Task: estimate the DFT-r2SCAN result for the (31-4) surface plane of copper iridium oxide Cu<sub>2</sub>IrO<sub>5</sub> in C2/c, #15.
Answer: WF 6.06 eV

Task: estimate the DFT-r2SCAN result for the (01-12) surface plane of titanium tantalum gallium carbide Ti<sub>2</sub>TaGa<sub>2</sub>C<sub>2</sub> in P-3m1, #164.
Answer: WF 3.92 eV